Simulation summary

With r2SCAN+rVV10, we obtain for the 119Sn Mössbauer spectrum of SnMoO2 in P2/c an isomer shift at Sn nuclei (CaSnO₃ or SnO₂ standard) of 2.80 mm/s, a tin quadrupole splitting Δ of -1.32 mm/s, a principal component of the electric field gradient at the tin site of 16.0 ×10²¹ V/m² and an asymmetry parameter η of the Sn EFG tensor of 0.07. Calculations on Nb₆AuAl in Pm-3 with r2SCAN meta-GGA yield a fractional change in magnetic moment per fractional change in volume of 5.17 and a modulus of hydrostatic compression of 179 GPa. With r2SCAN+U, we obtain for Sr₂MnTiO₆ in Fm-3m a net magnetization of 0.00 μB per atom. Calculations on GaHf5S8 in C2/m with r2SCAN meta-GGA yield a density of states at the Fermi level of 0.52 per eV per atom.